Calculations on orthorhombic IrPTe (Pca2$_1$) with GW (G0W0 from r²SCAN) yield a calculated band gap of 1.0 eV. With BEEF-vdW, we obtain for hexagonal SeZr$_2$ (P6$_3$/mmc) a density of states within about 0.2 eV of the Fermi level of 0.554 states/eV per atom. Calculations on a neutral Ca-on-Ba antisite in Ba2CaAu3Sn4 (P-4m2) (30-atom cell) with PBEsol yield a density of states within about 0.4 eV of the Fermi level of 0.501 states/eV per atom. Calculations on monoclinic GaGe$_4$Ni$_2$Sc$_4$(110) surface (C2/m) (thickness t = 11.4 Å) with r²SCAN yield a calculated band gap of 0.0 eV. Calculations on tetragonal ordered Sr$_3$In$_{0.5}$Al$_{0.5}$ (I4/mmm) with HSE06 yield a density of states within about 0.2 eV of the Fermi level of 0.728 states/eV per atom. Calculations on orthorhombic silver tetrathioarsenate (Pmn2$_1$) with evGW0@PBEsol yield a calculated gap between filled and empty levels of 0.871 eV. With PBEsol, we obtain for the neutral V$_{\mathrm{Al}}$ defect (next to 4 As) in monoclinic Al$_4$As$_3$N (C2) (48 atoms/cell) a density of states within about 0.4 eV of the Fermi level of 0.157 states/eV per atom. Calculations on orthorhombic Co$_3$Rh$_2$Ru$_3$ (Pmm2) with BEEF-vdW yield a density of states within about 0.4 eV of the Fermi level of 1.278 states/eV per atom, a spin polarisation near the Fermi level of -1.69 % and a largest spin moment on one atom of 1.604 μB. Calculations on monoclinic Al$_2$Ga$_2$PSb$_3$ (Cm) with r²SCAN yield a hole mass (harmonic mean over directions) of 0.166 m_e. Calculations on terlinguaite (ClHg$_2$O) with r²SCAN yield a lattice constant a of 12.03 Å, a lattice constant b of 5.957 Å and a lattice constant c of 9.610 Å. Calculations on the Al$_{\mathrm{Ga}}$ defect in hexagonal Ga$_3$Pu (1/18 substitution) with HSE06 (remark: not the ground state; doubtful: it includes the strain energy of another functional's geometry) yield a substitution energy of -0.2 eV. Calculations on the Sn$_{\mathrm{Bi}}$ defect in triclinic AsBiCoO$_5$ (P$\bar{1}$) (1/4 substitution) with HSE06 yield a substitution energy of 0.5 eV.